Simulation summary

- B2 RuGa (Pm-3m), +1.5% biaxial strain in the (001) plane: r2SCAN (remark: doubtful: the result may have an error that comes from the set-up or the analysis) lowest optical phonon at the zone centre (negative if imaginary) 210.1 cm⁻¹
- Al3Hf2Mn4 (P-3m1): PET-OMat-S (machine-learned potential) lowest optical phonon at the zone centre (negative if imaginary) 82.90 cm⁻¹
- Fe9Mn2Pd (P4/mmm): SevenNet-l3i5 (machine-learned potential) lowest optical phonon at the zone centre (negative if imaginary) 76.12 cm⁻¹
- AlB2 (P6/mmm), on the lattice of MgB2: PBEsol lowest optical phonon at the zone centre (negative if imaginary) 197.7 cm⁻¹
- PPt3Sr4 (Pmm2): PBEsol lowest optical phonon at the zone centre (negative if imaginary) 37.24 cm⁻¹
- InRuScZr (P4mm): PET-MAD-S 1.6 (machine-learned potential) lowest optical phonon at the zone centre (negative if imaginary) 81.31 cm⁻¹
- BaTi2GaO6 (Cm): SevenNet-l3i5 (machine-learned potential) lowest optical phonon at the zone centre (negative if imaginary) 93.91 cm⁻¹
- AlIr6Zn5 (Immm): PET-OMat-S (machine-learned potential) lowest optical phonon at the zone centre (negative if imaginary) 38.89 cm⁻¹
- GeNiSi (Pnma): PET-OMat-S (machine-learned potential) lowest optical phonon at the zone centre (negative if imaginary) 79.32 cm⁻¹
- Al3As2Sb (Immm): PBEsol lowest optical phonon at the zone centre (negative if imaginary) 56.99 cm⁻¹
- As2Co2Zr (P-3m1): MACE-MPA-0 (machine-learned potential) lowest optical phonon at the zone centre (negative if imaginary) 101.6 cm⁻¹
- Hf2MoN6Nb3 (Amm2): SevenNet-0 (machine-learned potential) lowest optical phonon at the zone centre (negative if imaginary) 43.93 cm⁻¹
- Ba4Fe (Pm-3m): PBEsol lowest optical phonon at the zone centre (negative if imaginary) 37.57 cm⁻¹
- Al3Cr4Nb (P4/mmm): PBEsol lowest optical phonon at the zone centre (negative if imaginary) 115.9 cm⁻¹
- CrN2NbW2 (P4mm): MACE-MPA-0 (machine-learned potential) lowest optical phonon at the zone centre (negative if imaginary) 75.38 cm⁻¹
- HfSe6Zr5 (P-62m): HSE06 lowest optical phonon at the zone centre (negative if imaginary) -35.97 cm⁻¹
- VCrMoMn (P42/mmc): SevenNet-l3i5 (machine-learned potential) lowest optical phonon at the zone centre (negative if imaginary) 130.4 cm⁻¹
- rhombohedral S (R-3), at 0.5 GPa: HSE06+D3 lowest optical phonon at the zone centre (negative if imaginary) 76.93 cm⁻¹
- WMnAs (P4/nmm): PET-OMat-S (machine-learned potential) (remark: not the ground state) lowest optical phonon at the zone centre (negative if imaginary) 78.02 cm⁻¹
- AuNb8Ni3 (C2/m): PBEsol lowest optical phonon at the zone centre (negative if imaginary) 87.68 cm⁻¹
- Zr2ZnAl (Pmmm): MACE-MPA-0 (machine-learned potential) lowest optical phonon at the zone centre (negative if imaginary) 97.46 cm⁻¹
- NiPdSn (P4/nmm): SevenNet-l3i5 (machine-learned potential) lowest optical phonon at the zone centre (negative if imaginary) 59.62 cm⁻¹
- InPt2Sc3 (P4/mmm): PBEsol lowest optical phonon at the zone centre (negative if imaginary) 52.34 cm⁻¹
- C18H10Cl2O2S2 (P-1), -3.6% uniaxial strain along [100]: r²SCAN+D3(BJ) lowest optical phonon at the zone centre (negative if imaginary) 55.96 cm⁻¹
- Fe2NiSn (P4/mmm): HSE06 lowest optical phonon at the zone centre (negative if imaginary) 123.0 cm⁻¹
- Ga2In2Sb5Y (Immm): MACE-MPA-0 (machine-learned potential) lowest optical phonon at the zone centre (negative if imaginary) -49.41 cm⁻¹
- C7H8N4Se (P21): MACE-MPA-0+D3(BJ) (machine-learned potential) lowest optical phonon at the zone centre (negative if imaginary) 33.02 cm⁻¹
- Sc6RuS2 (P-62m): MACE-MPA-0 (machine-learned potential) lowest optical phonon at the zone centre (negative if imaginary) 68.88 cm⁻¹
- TiCoAgAl (I-4m2): PET-OMat-S (machine-learned potential) lowest optical phonon at the zone centre (negative if imaginary) 117.2 cm⁻¹
- C4NbZr4 (I4/m): PET-OMat-S (machine-learned potential) lowest optical phonon at the zone centre (negative if imaginary) 194.6 cm⁻¹
- Sc2CuGa3 (P3m1): PET-OMAD-S (machine-learned potential) lowest optical phonon at the zone centre (negative if imaginary) 120.1 cm⁻¹
- V3Zr (P4/nmm): r2SCAN lowest optical phonon at the zone centre (negative if imaginary) 28.71 cm⁻¹